With PBEsol, we obtain for (Sc, W) co-doped anatase TiO₂ (2 Sc_Ti + 1 W_Ti in 8 f.u.) (minimum-energy configuration among those examined, no residual stress, sp. gr. P1, anatase parent-cell axes (a ≤ b), monodomain at constant strain and 0 K) (remark: the same calculation in r2SCAN+rVV10 missed its lab check; functionals disagree over twofold along one direction; functionals disagree on whether it's polar; the cell is polar, so this may be a frozen ferroelectric's response) a lowest principal static k-value of 21.9, a middle eigenvalue of the static dielectric tensor of 85.0 and a largest principal static dielectric constant of 116.
Calculations on the reaction PH3(g) → PH2* + H* (dissociative adsorption) at the two atoms of one dimer (bare Si and bare Si) on clean Si(001)-2×1, with one C atom in the nearest like top site that isn't bonded to the site (2.36 nm² cell) with rev-vdW-DF2//r2SCAN+rVV10 (remark: r2SCAN+rVV10 missed its lab check on barriers) yield an activation barrier relative to the adsorbed state of 0.66 eV, an ETS relative to separated reactants of -0.44 eV and a barrier for the reverse reaction of 1.72 eV.
With RPBE-D3//r2SCAN+rVV10, we obtain for EtOH adsorbed on Si(100)-(2×1), with one H on each dimer atom (coverage 0.85 per nm², intact) (remark: not checked against measurements) an adsorption energy E_ads (negative = exothermic) of -0.26 eV.
Calculations on interstitial Cr in wurtzite AlN (space group P63mc) (in the growth that favours it most, with chemical potentials relative to the elements of 0 eV for Cr) with r2SCAN with HSE06 band edges (remark: a lower state may be missing; not checked against measurements) yield a ΔEf(q = +1) with the Fermi energy at the VBM of 3.73 eV, a ΔEf(q = 0) with the Fermi energy at the VBM of 8.08 eV and a ΔEf(q = -1) with the Fermi energy at the VBM of 14.22 eV.
With ωB97M-V/C-PCM//B3LYP-D4 with no outer waters, we obtain for the conversion of aqueous [Ba(H₂O)₉]²⁺ to [Ba(C₅H₇O₂)(H₂O)₇]⁺ with uptake of one C₅H₇O₂⁻ and loss of 2 H₂O (ligand, in any protonation state: acetylacetonate) (remark: the same calculation in ωB97M-V/SMD missed its lab check) a lg K for complex formation at 25 °C of 8.2.
With r2SCAN, we obtain for an O atom (bonded to 1 Ga and 3 Zn; 3.96 Å from the defect) at an O vacancy (charge 0; the missing O was bonded to 1 In, 1 Ga and 1 Zn; nearest metals Ga at 1.7 Å, In at 1.8 Å, Zn at 2.5 Å, Zn at 3.3 Å and Zn at 3.5 Å) in amorphous In-Ga-Zn-O (In:Ga:Zn = 1:3:6) (remark: not checked against measurements; a learned potential made the glass; with the core hole its sign may differ) an initial-state O 1s core-level shift (CLS) from the mean O binding energy in the defect-free film of 0.56 eV and a defect-induced initial-state shift in the O 1s binding energy of the same atom of 0.19 eV.
Calculations on the etch step *InCl2 + Cl2(g) → *InCl2-Cl + Cl (on 1 As and 1 In) (Cl2 splitting its Cl-Cl bond; once the site has reacted with 2 Cl2) on pristine In₀.₅Ga₀.₅As(110) surface (lateral cell area of 1.46 nm²) with RPBE//r2SCAN+rVV10 (remark: not checked against measurements; a barrierless path may exist; a lower path may exist; a surface atom is also pulled from its site; the alloy is an ordered stand-in; the saddle may be that of another motion) yield an activation energy from an intermediate of 0.34 eV, a transition state energy with respect to the separated reactants of 0.25 eV and a largest cumulative energy rise between any state and a later one on the reaction pathway of 0.34 eV.
Calculations on wurtzite AlN with In on 16.7% of the cation sites, with the dopants confined to every second basal plane (stress-free, Al40In8N48 cell, uniform polarization reversal through the layered hexagonal structure) with PBEsol (remark: not checked against measurements) yield a ΔEsw (switching barrier) of 299.0 meV per formula unit, a ΔE between final and initial polarization states, E_final − E_initial, with dopants kept on their original sites of 0.1 meV per formula unit and a spontaneous polarisation along c, taken as half the switched charge of 130.9 μC/cm2.
With r2SCAN, we obtain for the self-adatom on the (101̄2) surface of hexagonal close-packed ruthenium (bulk-truncated surface, most stable termination) (remark: not checked against measurements; uses lower magnetic states in which it wasn't relaxed) a formation energy referenced to the bulk of 0.31 eV.
Calculations on an O atom (bonded to 1 In and 2 Zn; 2.98 Å from the defect) at interstitial H (charge +1; as a hydroxyl; nearest metals Zn at 2.5 Å, Zn at 2.5 Å, Zn at 2.6 Å, Zn at 2.7 Å and Ga at 3.2 Å) in amorphous In-Ga-Zn-O (In:Ga:Zn = 1:1:4) with LAK on r2SCAN geometries (remark: such values missed their lab check; a learned potential made the glass) yield a ¹⁷O quadrupolar coupling constant C_Q of -2.99 MHz.
With scalar-relativistic Hartree-Fock, we obtain for an isolated pair of neutral Y and Pb atoms (lowest electronic state found, relative to the separate atoms) (remark: not checked against measurements) a V(r = 0.8 Å) of 738.7 eV, a V(r = 0.9 Å) of 457.5 eV and a V(r = 1 Å) of 292.4 eV.
Calculations on an O atom (bonded to 4 Zn; 3.87 Å from the defect) at an O vacancy holding two H (charge +2; as one H on metal and a hydroxyl; the missing O was bonded to 2 In and 2 Zn; nearest metals Zn at 1.8 Å, Zn at 2.3 Å, In at 2.5 Å, In at 2.6 Å and Zn at 2.8 Å) in amorphous In-Zn oxide (In:Zn = 1:3) with r2SCAN (remark: such values missed their lab check; a learned potential made the glass) yield a ¹⁷O quadrupolar coupling constant C_Q of -1.83 MHz and an asymmetry parameter of the nuclear quadrupole interaction of 0.44.
Calculations on an In atom (bonded to 5 O; 3.29 Å from the defect) at interstitial H (charge -1; as a hydroxyl; nearest metals In at 2.6 Å, In at 2.7 Å, In at 2.7 Å, In at 3.2 Å and In at 3.2 Å) in amorphous In2O3 with r2SCAN (remark: not checked against measurements; a learned potential made the glass; it may ionize in a larger cell; metals trap two of the electrons, and in HSE06 such forms are almost never as stable as charge +1; includes a lasting rearrangement of the glass; without the cell's charged background, about 0.2 eV higher per unit of positive charge; with the core hole its sign may differ) yield an initial-state In 1s core-level shift (CLS) from the mean In binding energy in the defect-free film of -0.02 eV and a defect-induced initial-state shift in the In 1s binding energy of the same atom of 0.06 eV.
Calculations on gaseous iBu (name: isobutyl radical) with ωB97M-V//ωB97X-D3(BJ) (remark: not checked against measurements) yield an ionisation energy (vertical) of 8.17 eV, a first adiabatic ionization energy (cation relaxes to a rearranged structure) of 6.35 eV and an anion VDE of 0.47 eV.
Calculations on the reaction N-H* + TiCl4 → N-TiCl3* + HCl at a full inhibitor layer of acetic acid (bound by AcOH + NH2* → C2H3O2* + NH3; 4.3 per nm²) on a-Si₃N₄ with 4.3 NH₂/nm² and 4.3 NH/nm² (in-plane cell area 1.16 nm², pressure of the gas 10 Pa) with transition-state theory on rev-vdW-DF2//r2SCAN+rVV10 (remark: not checked against measurements; its edge-sharing tetrahedra may be unusually reactive; one patch of a glass that a learned potential made; the slab has a lower form; with estimated vibrations) yield an Arrhenius activation energy for reaction from the adsorbed state (250 °C) of 1.28 eV, a log10 of the rate constant from the adsorbed state in s⁻¹ at 250 °C of 0.8, a log10 kr (reverse reaction, kr in s⁻¹) at 250 °C of 9.0 and a log10 of the reaction probability per impingement at T = 250 °C of -9.0.
Calculations on the gas-phase reaction AgCp + H2O → Ag(OH) + CpH with PBE0-D3(BJ) (remark: not checked against measurements; the saddle lies below the separated products; the barrier from the reactants' complex may be much higher) yield a ΔH^‡ at 298 K for one step, referenced to isolated reactants of 17.2 kJ/mol and an activation entropy at 298 K and 1 bar for a single step, relative to separated reactants of -156 J/(mol K).
With a collision-limit estimate on PBE0-D3(BJ), we obtain for the gas-phase reaction YCp2(tBu) → YCp2 + tBu (remark: not checked against measurements) a log10 of the upper limit to the high-pressure-limit rate constant (s⁻¹) at 200 °C of -4.1, a log10 of the upper limit to the high-pressure-limit rate constant (s⁻¹) at 300 °C of 0.2 and a log10 of the upper limit to the high-pressure-limit rate constant (s⁻¹) at 400 °C of 3.2.
With rev-vdW-DF2//r2SCAN+rVV10, we obtain for the reaction MoF6 → MoF5* + F* at a full inhibitor layer of aniline (bound by aniline → C6H6N* + ½ H2; 4.5 per nm²) on pristine TiN(100) (lateral cell area: 1.78 nm²) (remark: not checked against measurements; the top may be a constrained point on the way into the layer) an ETS relative to the separated reactants of 0.81 eV and a change in transition-state energy on inhibition, inhibited minus uninhibited, most favourable site on each surface of 4.43 eV.
With DD-r2SCAN, we obtain for Ge substituting for Ga complexed with O substituting for N in wurtzite gallium nitride (space group P6₃mc, #186) (most stable configuration of each charge state) (remark: not checked against measurements) a P_min (q = 0), lowest principal value of the elastic dipole tensor Pij (P > 0 for expansion) of 1.2 eV, an intermediate principal elastic dipole component, charge 0 (sign convention: positive = expansive) of 2.3 eV and a largest eigenvalue of the defect force-dipole tensor at charge 0 (positive when the defect expands the lattice) of 13.6 eV.
Calculations on antisite Zn on the Ga sublattice complexed with a H interstitial in IGZO (space group P2/m, #10) (Ga and Zn ordered in rows, charge 0, atom: O with 1 Ga at 1.86 Å and 3 Zn at 1.94 to 2.23 Å, 1.9 Å from the defect) with r2SCAN ΔSCF (remark: such values missed their lab check) yield an O 1s binding energy shift with respect to the corresponding site in the pristine bulk of -0.36 eV, an O 1s core-level shift with respect to the site-averaged pristine bulk value of -0.10 eV, an initial-state component of the oxygen 1s XPS chemical shift, referenced to the same crystallographic site in the defect-free host of -0.35 eV and a screening contribution to the O 1s binding-energy shift with respect to the corresponding site in the pristine crystal of -0.01 eV.
Calculations on gaseous TiCl4(AsH3) (name: (arsine)tetrachlorotitanium) with ωB97M-V//ωB97X-D3(BJ) yield an energy change of the cation on relaxation from the neutral geometry of -0.79 eV and an anion relaxation energy (E_relaxed − E_neutral geometry) of -0.51 eV.
With rev-vdW-DF2, we obtain for cyclo[CH₂CH₂CHCHCH]* on Ni/Si-terminated NiSi(111) a net adsorbate charge (Bader partitioning of the electron density) of -1.72 e, a work function change upon adsorption at one adsorbate per 1.16 nm² of -0.50 eV and an ω_max of the adsorbate (harmonic) of 2982 cm^-1.
With r2SCAN, we obtain for polar orthorhombic (Pca21) Hf0.5Zr0.5O2 with Ga on 6.25% of the cation sites and compensating vacancies on 1.56% of the O sites ((111) film at +2% biaxial strain, one quasi-random Hf15Zr15Ga2O63 cell) (remark: not checked against measurements) a unit-cell parameter a of 5.311 Å, a b of 5.076 Å and a unit-cell edge c of 5.097 Å.
Calculations on the carbon–indium neutral-atom pair in isolation (lowest potential curve found, separated-atom asymptote set to zero) with scalar-relativistic PBE0 (remark: not checked against measurements) yield a V(r = 1 Å) of 48.09 eV, a V(r = 1.1 Å) of 30.68 eV, a V(r = 1.2 Å) of 19.33 eV, a V(r = 1.3 Å) of 11.78 eV, a V(r = 1.4 Å) of 6.728 eV and a V(r = 1.5 Å) of 3.389 eV.